N(CH3)2-precovered (3.0 nm⁻²), Si-terminated Mo3Si(110) with adsorbed MoF5, 1.35 nm² cell by optB88-vdW//rev-vdW-DF2 (remark: the same calculation in rev-vdW-DF2 missed its lab check on clean surfaces; the layer rearranges into a higher form than its reference, and a lower one may exist; an adsorbed state may be short-lived) => change in adsorption energy relative to the clean surface (positive = weaker binding) 0.21 eV
NH2NH adsorbed on a (111) rhodium surface already carrying 1.9 ethylcyclopentadienyl ligands per square nanometer, 1.57 nm² cell by r2SCAN+rVV10//rev-vdW-DF2 (remark: the same calculation in rev-vdW-DF2 missed its lab check on clean surfaces; the slab's lower magnetic state isn't used; the clean surface's cell may differ in width) => change in adsorption energy relative to the clean surface (positive = weaker binding) 0.61 eV
HCOO on chd-precovered Ru(0001) (1.9 chd/nm²), 1.59 nm² cell, chd: 1,3-cyclohexadiene by RPBE//rev-vdW-DF2 (remark: the same calculation in rev-vdW-DF2 missed its lab check on clean surfaces; the clean surface's cell may differ in width) => change in adsorption energy relative to the clean surface (positive = weaker binding) 0.12 eV
SiH3 adsorbed on the Si-terminated (011) surface of MnP-type RhSi (axes b < a < c) with 12.6 Si per nm² adsorbed beforehand, 1.58 nm² cell by rev-vdW-DF2 (remark: this method missed its lab check on clean surfaces; an adsorbed state may be short-lived; the search may have missed a lower arrangement of the layer) => change in adsorption energy relative to the clean surface (positive = weaker binding) 0.48 eV
Mo(PhEt)2 adsorbed on Mo(321) precovered with 7.8 O per nm², 1.67 nm² cell, PhEt: ethylbenzene by RPBE//rev-vdW-DF2 (remark: the same calculation in rev-vdW-DF2 missed its lab check on clean surfaces; a pose with a barely broken bond is lower; an adsorbate's ring lies on the surface, and has nearly left its metal; an adsorbed state may be short-lived; it binds differently on the clean surface) => change in adsorption energy relative to the clean surface (positive = weaker binding) 3.57 eV
CH3CHOH adsorbed on Ir(111) precovered with 1.9 hfac per nm², 1.61 nm² cell, hfac: hexafluoroacetylacetonate by RPBE//rev-vdW-DF2 (remark: the same calculation in rev-vdW-DF2 missed its lab check on clean surfaces; the clean surface's cell may differ in width) => change in adsorption energy relative to the clean surface (positive = weaker binding) 0.68 eV
Co(CO)3(NO) on the Co/Si-terminated CoSi(100) surface at an initial Si adatom coverage of 13.7 nm⁻², 1.17 nm² cell by optB88-vdW//rev-vdW-DF2 (remark: the same calculation in rev-vdW-DF2 missed its lab check on clean surfaces; an adsorbed state may be short-lived; a pose with a barely broken bond is lower; it may split as it lands; the clean surface was searched harder than the layer) => change in adsorption energy relative to the clean surface (positive = weaker binding) 0.09 eV
SiH3SiHSiH3 on Si-terminated tetragonal MoSi2(112) with 1.8 C6H6 nm⁻² preadsorbed, 1.65 nm² cell by RPBE//rev-vdW-DF2 (remark: the same calculation in rev-vdW-DF2 missed its lab check on clean surfaces; the clean surface's cell may differ in width) => change in adsorption energy relative to the clean surface (positive = weaker binding) 0.56 eV
SiH2I2 on Ni-terminated δ-Ni2Si(100) (b < a < c setting) with 5.7 Cl nm⁻² preadsorbed, 1.05 nm² cell by optB88-vdW//rev-vdW-DF2 (remark: the same calculation in rev-vdW-DF2 missed its lab check on clean surfaces; an adsorbed state may be short-lived; it may split as it lands; an adsorbate has partly split) => change in adsorption energy relative to the clean surface (positive = weaker binding) 1.03 eV